Computed values

Crystal; Space group; Method; Remark; Formation enthalpy [eV atom⁻¹]
Ni4CuAl3; P4/mmm, no. 123; GGA-PBEsol; -; -0.52
MgLaInSiO6; I-4; LDA; -; -2.95
BaSrPtGe; R3m, no. 160; HSE; doubtful: it includes the strain energy of another functional's geometry; -0.77
BaZnIn3; I4mm, no. 107; PBEsol+D3(BJ); doubtful: it includes the strain energy of another functional's geometry; -0.38